When the reaction [C2H3O2]* + Mo(cht)(CO)3 → [C2H3O2]Mo(cht)(CO)2* + CO (Mo(cht)(CO)3 = tricarbonyl(cycloheptatriene)molybdenum) at a full inhibitor layer of acetic acid (bound by AcOH + NH2* → C2H3O2* + NH3; 4.3 per nm²) on a-Si3N4 surface bearing 4.3 NH2 groups and 4.3 NH groups per nm² (1.16 nm² surface unit cell, gas-phase pressure of 10 Pa) is calculated with transition-state theory on r²SCAN+rVV10 (remark: not checked against measurements; an unconfirmed saddle; its edge-sharing tetrahedra may be unusually reactive; one patch of a glass that a learned potential made; the slab has a lower form; with estimated vibrations), the log10 of the net rate per site in s⁻¹ at 150 °C, ignoring competing reactions is -13.2, the log10 of the net rate per site in s⁻¹ at 250 °C, ignoring competing reactions is -10.9 and the log10 of the net rate per site in s⁻¹ at 350 °C, ignoring competing reactions is -9.3.